At the PET-OMAD-S (machine-learned potential) level, Mg1 Ti5 [P-6m2] (at 5 GPa) (remark: without LO-TO splitting) shows a highest Γ-point phonon frequency of 309 1/cm.
According to SevenNet-0 (machine-learned potential), LaMgAsO [P4/nmm] (remark: without LO-TO splitting) has a highest Γ-point phonon frequency of 464 1/cm.
At the r2SCAN meta-GGA level, Ge3 Pb1 [P-4m2] (remark: without LO-TO splitting) shows a highest Γ-point phonon frequency of 242 1/cm.
At the PET-MAD-S 1.6 (machine-learned potential) level, ordered K₀.₅Rb₀.₅HF₂ [I422] (remark: without LO-TO splitting) shows a highest Γ-point phonon frequency of 1509 1/cm.
According to MACE-MPA-0 (machine-learned potential), ordered Ba₀.₅Ca₀.₅AgSn [Imm2] (-2.25% biaxial strain in the (100) plane) (remark: without LO-TO splitting) has a highest Γ-point phonon frequency of 136 1/cm.
At the r2SCAN meta-GGA level, Ag1 Al4 La1 Mg1 [P4/mmm] (remark: without LO-TO splitting) shows a highest Γ-point phonon frequency of 292 1/cm.
According to r2SCAN meta-GGA, pyrite-type ZnO₂ (+3% biaxial strain in the (001) plane) (remark: without LO-TO splitting) has a highest Γ-point phonon frequency of 866 1/cm.
At the r2SCAN meta-GGA level, Mg2 O4 V1 [C2/m] (remark: without LO-TO splitting) shows a highest Γ-point phonon frequency of 755 1/cm.
According to r2SCAN meta-GGA, Ga2Al3P5 [I-4m2] (at 3 GPa) (remark: without LO-TO splitting) has a highest Γ-point phonon frequency of 494 1/cm.
According to HSE06 hybrid DFT, ordered Hf₁.₅Zr₀.₅Sn [P-4m2] (-1.5% biaxial strain in the (001) plane) (remark: without LO-TO splitting) has a highest Γ-point phonon frequency of 245 1/cm.
According to HSE06 hybrid DFT, PdNi2Ga [P4/mmm] (-1.6% biaxial strain in the (110) plane) (remark: doubtful: it relaxed to a cell whose proportions differ from the given one's by over 8%; without LO-TO splitting) has a highest Γ-point phonon frequency of 258 1/cm.
At the HSE06 hybrid DFT level, Ir1 V1 [Pmma] (on the lattice of CrIr) (remark: without LO-TO splitting) shows a highest Γ-point phonon frequency of 304 1/cm.
At the DFT (PBEsol) level, ordered HgS₀.₇₅Te₀.₂₅ [P3m1] (remark: without LO-TO splitting) shows a highest Γ-point phonon frequency of 272 1/cm.
At the HSE06 hybrid DFT level, θ-TaN [P-6m2] (remark: without LO-TO splitting) shows a highest Γ-point phonon frequency of 570 1/cm.
According to vdW-DF-C09, Bi1 Cd1 In1 Mg1 [Pmmm] (-1.6% uniaxial strain along [001]) (remark: doubtful: the differences between the cells may be largely numerical noise or rounding; without LO-TO splitting) has a highest Γ-point phonon frequency of 185 1/cm.
At the HSE06 hybrid DFT level, Mg1 Sn2 Y1 [P4/mmm] (+1.5% shear strain between [001] and [110]) (remark: without LO-TO splitting) shows a highest Γ-point phonon frequency of 208 1/cm.